[r2SCAN meta-GGA] CoGaGe (Pnma), -0.75% biaxial strain in the (001) plane: average DOS within approximately ±0.4 eV of the Fermi level = 0.558 states/eV per atom, strain energy per atom = 0.826 meV/atom, mean in-plane stress σ∥ (positive = tensile) = -1.267 GPa
[DFT-LDA] Cd₂Cu₂PAs (P6̄m2): average volume per atom = 16.8 Å³ per atom
[r2SCAN meta-GGA] ordered W₀.₅Mo₀.₅Pt (P4/mmm) (remark: doubtful): C11 = 633.0 GPa
[r2SCAN+D3(BJ)] TaPt₂S₃Se₃ (Cm), +2.4% (100) biaxial strain: average volume per atom = 21.0 Å³ per atom
[Stillinger-Weber (force field)] HgZnSSe (R3m), -3% (0001) biaxial strain: strain energy per atom = 13.72 meV/atom, mean in-plane stress σ∥ (positive = tensile) = -2.978 GPa
[HISS+SOC] AgTeS₂ (Pmn2₁), +2% (010) biaxial strain: average DOS within approximately ±0.2 eV of the Fermi level = 0.124 states/eV per atom
[GGA-PBEsol] B₆As₅Sb (Pm), (100)-plane biaxial strain: -3%, cell clamped out of plane: electron effective mass = 0.31 m_e
[HSE06 hybrid DFT] UAs (Pm-3m): net spin moment = 1.48 μB per atom